Simulation summary

RuO2 (space group P42/mnm), C(i) center, secondary low-energy site, 3-fold O coordination of C, distorted Ru sublattice, 1.12 Å off the nearest ideal Ru site by r²SCAN (remark: run without spin, though r2SCAN would give the crystal moments) -> shortest C-O distance 1.29 Å